PET-OMat-S (machine-learned potential) run on C3Ge2Si5 [No. 119] finished: E_f = 0.22 eV atom⁻¹
HSE run on Al2CS [No. 160], (11-20) facet, film 10.4 angstroms in thickness finished: E_vac − E_VBM = 5.25 eV
GGA-PBEsol run on As5O9Rb3 [No. 157], neutral O vacancy defect (2-fold site), periodic cell with 34 atoms finished: average outward relaxation of the first-neighbor shell around the defect = -0.308 Å, largest host-atom relaxation distance = 0.313 Å
GGA-PBEsol run on Ag3F4Na [No. 221] finished: E_f = -1.29 eV atom⁻¹
r2SCAN+D3(BJ) run on Ga2PSb [No. 156] finished: electronic DOS in a window of about ±0.2 eV centered on the Fermi energy = 0.031 states/eV per atom
GGA-PBEsol run on antifluorite lithia, (111) facet, film 10.6 angstroms in thickness finished: theoretical minimum vertical band gap = 3.060 eV
PBE+D3 run on Bi2InSbTe3Se3, sheet finished: theoretical widest band gap in the vicinity of the Fermi level = 0.687 eV, theoretical HOMO-LUMO energy gap ΔE_HL = 0.687 eV
GGA-PBE run on magnesium metastannate [No. 155] finished: effective mass of electrons = 0.25 mₑ
GGA-PBEsol run on In3P2As [P-3m1], neutral P interstitial, 24-atom cell finished: largest host-atom relaxation distance = 0.636 Å
GGA-PBEsol run on H4Li4Rh [No. 87], neutral H vacancy defect, pure-element reservoirs, 36-atom supercell finished: E_form = 0.95 eV
PBE+D3(BJ) run on SnGeS4 [I41/a], sheet, 1 layer finished: E_vac − E_VBM = 5.75 eV
r²SCAN run on Al3InN4 [No. 215], neutral N vacancy defect, periodic cell with 32 atoms finished: total magnetic moment per cell = 1 Bohr magnetons, largest local magnetic moment (spin contribution) = 0.058 Bohr magnetons
SevenNet-0 (machine-learned potential) run on HfZr3N4 [P-6m2], C substituting for N (next to 3 Hf and 3 Zr), 1 in 16 finished: energy of substitution = 1.66 eV
GGA-PBEsol run on L12-ordered Au3Cu, Pt replacing Cu, 1-in-8 replacement finished: electronic DOS in a window of about ±0.4 eV centered on the Fermi energy = 0.308 states/eV per atom
GGA-PBEsol run on C2TaV [No. 123], neutral interstitial N atom, periodic cell with 32 atoms finished: largest host-atom relaxation distance = 0.369 Å
PET-MAD-S 1.6 (machine-learned potential) run on NaLiGa2S4 [I-4] (remark: doubtful: the cell and its end members may not have kept one structure) finished: mixing energy relative to NaGaS2 and LiGaS2 in the I-42d structure = 20.10 meV per atom
RPBE run on LaY5Al2O12 [Cm] (remark: doubtful) finished: hole effective mass (harmonic mean over directions) = 2.012 mₑ
GGA-PBE run on VSe2, As substituting for Se in a sheet, 4.17% As finished: height difference Δz between the highest and lowest atoms = 3.219 Å, mean dopant–neighbour distance over the 3 closest atoms = 2.521 Å, ΔA_atom/A_atom = -0.515 %
LDA run on Cd4SSe2Te [No. 6], neutral Te on the Se site (site 1 of 2), pure-element reservoirs, 32-atom supercell (remark: doubtful: it includes the strain energy of another functional's geometry) finished: E_form = 0.21 eV
GGA-PBE run on CHfNNb [No. 123], neutral N vacancy defect, pure-element reservoirs, 32-atom supercell finished: E_form = 2.91 eV
GGA-PBEsol run on GaBSb2 [R3m], (11-20) surface, 4.0 Å film finished: average nearest-neighbour interatomic distance = 2.305 Å, film thickness t from the outermost nuclear positions = 2.952 Å, minimum atomic pair distance r_min = 2.188 Å
EAM (force field) run on L10 AuPd finished: Voigt–Reuss–Hill shear modulus = 37.73 GPa, Young's modulus (Voigt–Reuss–Hill average) = 105.7 GPa, mixing enthalpy (reference states: Au and Pd, both in space group Fm-3m) = -38.91 meV per atom
PET-OMat-S+D3(BJ) (machine-learned potential) run on F4Li3Na [No. 221] finished: average volume per atom = 9.4 A^3/atom
GGA-PBE run on IrPtGeSi [Pm], Zn substituting for Pt (10-fold site), under -1.5% of biaxial strain in the (001) plane (on the ordered crystal's own axes), 12.5% Zn finished: electronic DOS in a window of about ±0.4 eV centered on the Fermi energy = 0.227 states/eV per atom